Crystal & Space group & Method & Result \\
\hline
Sr2MnTaO6 & P21/c & r2SCAN+U & r.m.s. amplitude of vibration of strontium parallel to the a axis at 298 K 0.084 Å; rms vibrational amplitude of Sr in the b direction at 298 K 0.086 Å; 298 K rms displacement ⟨u_c²⟩^(1/2) of strontium atoms 0.086 Å; r.m.s. amplitude of vibration of manganese parallel to the a axis at 298 K 0.053 Å; rms vibrational amplitude of Mn in the b direction at 298 K 0.052 Å; 298 K rms displacement ⟨u_c²⟩^(1/2) of manganese atoms 0.066 Å \\
ordered Ba$_{0.5}$Sr$_{0.25}$Ca$_{0.25}$Te & P2/m & r2SCAN+rVV10 & r.m.s. amplitude of vibration of calcium parallel to the a axis at 298 K 0.120 Å; rms vibrational amplitude of Ca in the b direction at 298 K 0.120 Å; 298 K rms displacement ⟨u_c²⟩^(1/2) of calcium atoms 0.117 Å; r.m.s. amplitude of vibration of tellurium parallel to the a axis at 298 K 0.109 Å; rms vibrational amplitude of Te in the b direction at 298 K 0.108 Å; 298 K rms displacement ⟨u_c²⟩^(1/2) of tellurium atoms 0.109 Å \\